Calculated properties

formula & symmetry & system & method & remark & result \\
\hline
Te & Pm-3m & -1.5% biaxial strain in the (110) plane & DFT (PBE) & - & electronic density of states near the Fermi level (within about 0.2 eV) 0.574 states/eV per atom; average in-plane stress (σ$_{xx}$ + σ$_{yy}$)/2 (tensile > 0) -1.067 GPa \\
TiPt & Pm-3m & on the lattice of TiFe & revPBE & doubtful & average v$_F$ 4.567 10⁵ m/s \\